Simulation summary

When the Σ99 (557)[1-10] symmetric tilt grain boundary in fcc Au is calculated with r2SCAN (remark: not checked against measurements), the ideal work of cleavage of the bulk crystal on the GB planes is 1.86 J/m^2.